r2SCAN on r2SCAN+rVV10 geometries predicts that a Cl atom (bonded to Cl, and to Ti of the surface) of intact adsorbed Cl2 on bare anatase TiO2(101) (coverage 0.86 per nm²) has an atoms-in-molecules (AIM) charge on Cl in the ground state of 0.00 e.
DFT-r2SCAN predicts that the Cl interstitial in MoN (space group No. 62) (most stable site, Cl takes a site of N and pushes that atom out, Cl next to 6 Mo and 7 N, host N displaced off the lattice sites) has a partial charge on chlorine from Bader analysis of -0.80 e and a QTAIM atomic basin volume of Cl of 13.6 Å^3.
r2SCAN on r2SCAN+rVV10 geometries gives a Cl atom (bonded to Si, and to Zr of the surface; accepting an H bond from O) of intact adsorbed Si(nPr)Cl3 on OH-terminated m-ZrO₂(1̄11) (4.5 bridging OH nm⁻²) (coverage 0.75 per nm²) (remark: partly dissociated, with a bond stretched by over 18%; at best metastable, as a reacted form is lower; a bond of the surface opens) an atoms-in-molecules (AIM) charge on Cl in the ground state of -0.76 e, a net Bader charge of the core-ionized chlorine atom, core-hole charge included of -0.02 e and an extra electrons in the adsorbate's Bader volumes with the core hole relative to the ground state (overestimate of charge transfer) of 0.17.
r2SCAN on r2SCAN+rVV10 geometries predicts that a Cl atom (bonded to Ga of the surface; accepting an H bond from O) of reacted SiMe3Cl (split into C3H10OSi (with OH from the slab, with no bond to the surface) and Cl (on Ga)) on GaN(0001) surface with 3/4 of the topmost Ga atoms terminated by OH and the remaining 1/4 by H₂O (coverage 0.95 per nm²) (remark: the slab has an unscreened polarization field; the surface is metastable, as it has a lower form; other products may be lower) has an atoms-in-molecules (AIM) charge on Cl in the ground state of -0.63 e, a net Bader charge of the core-ionized chlorine atom, core-hole charge included of 0.07 e and an extra electrons in the adsorbate's Bader volumes with the core hole relative to the ground state (overestimate of charge transfer) of 0.27.
r2SCAN on r2SCAN+rVV10 geometries gives a Cl atom (bonded to Cu of the surface) of reacted SiMe3Cl (split into C3H9Si (on Cu and O) and Cl (on Cu)) on clean (111)-oriented Cu₂O surface (coverage 0.81 per nm²) (remark: another termination may be more stable; the surface is metastable, as it has a lower form; includes a rearrangement of the slab; other products may be lower) an atoms-in-molecules (AIM) charge on Cl in the ground state of -0.60 e, a net Bader charge of the core-ionized chlorine atom, core-hole charge included of 0.03 e and an extra electrons in the adsorbate's Bader volumes with the core hole relative to the ground state (overestimate of charge transfer) of 0.33.
r2SCAN on r2SCAN+rVV10 geometries gives a Cl atom (bonded to 3 Ta of the surface; one of 2 alike) of the adsorbed product of the step WCl4* → WCl3* + Cl* (earlier: WCl5 dissociates at its bond to Cl) on adsorbate-free Ta (110) facet (coverage 0.81 per nm²) (remark: the product may have lower forms) an atoms-in-molecules (AIM) charge on Cl in the ground state of -0.73 e, a net Bader charge of the core-ionized chlorine atom, core-hole charge included of -0.17 e, an extra electrons in the adsorbate's Bader volumes with the core hole relative to the ground state (overestimate of charge transfer) of 0.49 and an initial-state Cl 2p3/2 CLS range over like atoms (max − min) of 0.19 eV.
r2SCAN on r2SCAN+rVV10 geometries predicts that a Cl atom (bonded to Si of the surface) of reacted MoOCl4 (split into Cl2MoO (on Co and Si), Cl (on Si) and Cl (on Co and Si)) on clean CoSi₂(111) with the surface stacking sequence Si/Co/Si (coverage 0.91 per nm²) (remark: other products may be lower) has an atoms-in-molecules (AIM) charge on Cl in the ground state of -0.75 e, a net Bader charge of the core-ionized chlorine atom, core-hole charge included of -0.05 e and an extra electrons in the adsorbate's Bader volumes with the core hole relative to the ground state (overestimate of charge transfer) of 0.48.